First-principles data

Cu5SnAs (space group P4/mmm), neutral As vacancy, 28-atom cell, from the pure elements
functional: PET-OMat-S (machine-learned potential)
formation enthalpy: 1.29 eV